PET-MAD-S 1.6 (machine-learned potential) gives In5GaP3Sb3 [Pm] a ΔE_f of -0.2 eV/atom.

DFT-PBE gives Co2WHfSi2 [Pmc2_1, No. 26] a ΔE_f of -0.6 eV/atom.